Compound & Symmetry & Case & expt. & Method & Remark & Surface energy σ [J m-2] \\
\hline
orthorhombic PtW(001) slab & Pmma, no. 51 & t$_{film}$ = 5.0 Å & - & PBE & - & 2.07 \\
hexagonal MoN$_{2}$V(11$\bar{2}$0) slab & P$\bar{6}$m2, no. 187 & t$_{film}$ = 8.5 Å & - & PET-OMAD-S (machine-learned potential) & - & 2.16 \\
orthorhombic As$_{3}$Ga$_{2}$In(100) slab & Imm2, no. 44 & t$_{film}$ = 8.1 Å & - & SevenNet-0 (machine-learned potential) & - & 0.46 \\
rhombohedral Bi$_{2}$LuPt$_{2}$Sc(11$\bar{2}$0) slab & R3m, no. 160 & t$_{film}$ = 7.0 Å & - & r2SCAN & doubtful: it includes the strain energy of another functional's geometry & 1.15 \\
EuS & Fm-3m & (001) surface, 8.6 Å film & - & SevenNet-0 (machine-learned potential) & - & 0.43 \\
epsilon-elemental iron(0001) slab & - & t$_{film}$ = 5.8 Å & Fe (bcc, Im-3m): mean surface energy = 2.1 J/m² & LDA (VWN) & doubtful: it includes the strain energy of another functional's geometry & 3.49 \\
monoclinic lithium metatitanate (Li$_{2}$TiO$_{3}$) & C2/c, no. 15 & (010) surface, t$_{film}$ = 8.6 Å & - & PBEsol & - & 2.09 \\
ZrVSi2 & Pmn21 & (100) surface, 7.3 Å film & - & PET-OMat-S (machine-learned potential) & - & 1.76 \\
L10 NiZn(110) slab & - & t$_{film}$ = 11.5 Å & - & PBE+D2 & doubtful: it includes the strain energy of another functional's geometry & 2.18 \\
monoclinic silicon dioxide (SiO$_{2}$) & Cc, no. 9 & (010) surface, t$_{film}$ = 4.4 Å & SiO2 (amorphous): mean surface energy = 0.27 J/m² (surface enthalpy) & PBE & - & 0.53 \\
orthorhombic vanadium disilicide (VSi$_{2}$) & Fddd, no. 70 & (001) surface, t$_{film}$ = 12.5 Å & - & PBEsol & doubtful: it includes the strain energy of another functional's geometry & 2.25 \\
auricupride (AuCu$_{3}$) & - & (111) surface, t$_{film}$ = 11.0 Å & - & WC & doubtful: it includes the strain energy of another functional's geometry & 1.42 \\
GeSi2N4 & P21/m & (010) surface, 7.4 Å film & - & PET-OMat-S (machine-learned potential) & - & 2.41 \\
monoclinic Al$_{2}$Cu$_{2}$Pt(001) slab & C2/m, no. 12 & t$_{film}$ = 4.5 Å & - & r2SCAN & - & 1.72 \\
orthorhombic AuKS(100) slab & Cmcm, no. 63 & t$_{film}$ = 15.7 Å & - & PBEsol & - & 0.21 \\
orthorhombic Al$_{2}$As$_{5}$Ga$_{3}$(100) slab & Imm2, no. 44 & t$_{film}$ = 4.1 Å & - & SCAN & doubtful: it includes the strain energy of another functional's geometry & 0.63 \\
rhombohedral InN$_{2}$Sc(11$\bar{2}$0) slab & R$\bar{3}$m, no. 166 & t$_{film}$ = 9.9 Å & - & PBE & - & 1.90 \\
orthorhombic Al$_{2}$LaO$_{6}$Sc(100) slab & Imm2, no. 44 & t$_{film}$ = 8.0 Å & - & r2SCAN & - & 1.76 \\
TiMoN2 & P-3m1 & (10-10) surface, 7.4 Å film & - & PBE & doubtful: it includes the strain energy of another functional's geometry & 1.98 \\
Cd3SSeTe & Imm2 & (100) surface, 8.9 Å film & - & SevenNet-l3i5 (machine-learned potential) & - & 0.24 \\
Al2Cu & Immm & (001) surface, 8.3 Å film & - & PET-MAD-S 1.6 (machine-learned potential) & - & 1.14 \\
CaMn5S6 & C2/m & (100) surface, 11.1 Å film & - & PBE & not the ground state & 0.77 \\
InGaTe2 & R-3m & (11-20) surface, 6.3 Å film & - & LDA & - & 0.49 \\
monoclinic C$_{2}$GeSi$_{2}$Sn(010) slab & Cm, no. 8 & t$_{film}$ = 6.9 Å & - & r2SCAN & - & 1.34 \\